{"compound": "YScInN3", "space_group": "Imm2", "method": "GGA-PBEsol", "electron effective mass m* [m_e]": 0.38}
{"compound": "2H-WTe2", "system": "nanosheet, number of layers: 2", "method": "revPBE", "electron effective mass m* [m_e]": 0.47}
{"compound": "WSTe", "space_group": "R3m", "system": "nanosheet, 1L", "method": "PBE+D3(BJ)", "electron effective mass m* [m_e]": 0.62}
{"compound": "Hf2ZrS6", "space_group": "C2/m", "system": "sheet, 2 layers", "method": "vdW-DF-cx", "remark": "doubtful", "electron effective mass m* [m_e]": 0.46}